Simulation summary

PtPdCd4 in P4/mmm by TM -> calculated Eg 0.0 eV
Ge6Si5C3 in Cm by HSE06 (remark: doubtful) -> calculated Eg 0.2 eV
PdRuF6 in P-3 by PBEsol -> calculated Eg 0.0 eV
Ca3Ga3Sn2VO14 in P321 by DD-r2SCANH -> calculated Eg 4.0 eV